DFT results

PBEsol gives an individual Fe atom on the (110) surface of Rh a distance to the nearest Rh atom (at its lowest site) of 2.40 Å, a height above the clean surface's outermost atom (at its lowest site) of 1.12 Å, a Bader charge (at its lowest site) of 0.46 e and a magnitude of its Hirshfeld spin moment (at its lowest site) of 3.24 μB.